Simulation summary

amorphous Hf0.5Zr0.29Y0.21O1.895 by r2SCAN+rVV10 (remark: a learned potential made the glass) -> mass per unit volume 7.379 g/cm^3, Young modulus 140 GPa, mean cation coordination number 6.41, average bond length 2.155 Å, energy of formation -3.75 eV atom⁻¹
amorphous Te0.5As0.4Ge0.1 by r2SCAN+rVV10 (remark: a learned potential made the glass) -> mass per unit volume 5.268 g/cm^3, Young modulus 20.4 GPa, mean coordination number ⟨r⟩ 2.63, average bond length 2.613 Å, energy of formation 0.0948 eV atom⁻¹
amorphous As28Ge41S31 by r2SCAN+rVV10 (remark: a learned potential made the glass) -> mass per unit volume 4.190 g/cm^3, Young modulus 41.0 GPa, mean coordination number ⟨r⟩ 3.11, average bond length 2.406 Å, energy of formation -0.0522 eV atom⁻¹
amorphous Al0.84Sc0.11Ta0.05O1.55 by r2SCAN+rVV10 (remark: a learned potential made the glass) -> mass per unit volume 3.681 g/cm^3, Young modulus 151 GPa, mean cation coordination number 4.87, average bond length 1.865 Å, energy of formation -3.27 eV atom⁻¹